Computed values

Crystal, Symmetry, Case, Functional, Remark, Substitution energy [eV]
lanthanum zirconium selenide (LaZr4Se8), "R-3m, #166", "bromine-on-selenium substitution (3-fold site), 1 in every 16 substituted", BEEF-vdW, doubtful: it includes the strain energy of another functional's geometry, 0.0